Calculated properties

At the DFT-r2SCAN level, the (141) surface of VCo2B4 [Immm] (no spin) shows a γ_surf of 2.90 J/m2. According to DFT-r2SCAN, the He interstitial in Zr4N5 [C2/m, #12] has an interstitial helium binding energy of -0.68 eV, a volume occupied by a single inserted He atom of 1.6 Å^3 and a net spin moment change of the simulation cell after inserting one helium atom of 0.00 μ_B. According to DFT-HSE06, Cu2TeSe2 [C2] has a calculated min. direct gap of 1.00 eV and a bandgap calculated with spin–orbit coupling (SOC) of 0.36 eV. At the r²SCAN+rVV10 level, KLiBa2Th4N3F13 [Cmmm, #65] shows a net spin moment of 0.00 μB per atom. According to HSEsol, Mg8InTe6Se3 [P1] has a calculated min. direct gap of 1.33 eV, a bandgap calculated with spin–orbit coupling (SOC) of 1.05 eV, a density ρ of 3.92 g/cm^3 and a decomposition energy ΔEd (compound minus competing phases) of 72 meV/atom. At the HSEsol level, ZnAl4SiAs6 [I-42d, #122] shows a net spin moment of 0.00 μB per atom. At the r²SCAN+rVV10 level, a CuIrTe4(201) slab [P2_1/c, #14] shows a γ_surf of 0.69 J/m2. According to HSEsol, (NH4)3LiSn4F12 [P1, #1] has a calculated min. direct gap of 4.92 eV, a bandgap calculated with spin–orbit coupling (SOC) of 4.91 eV, a density ρ of 3.20 g/cm^3 and a decomposition energy ΔEd (compound minus competing phases) of 8 meV/atom.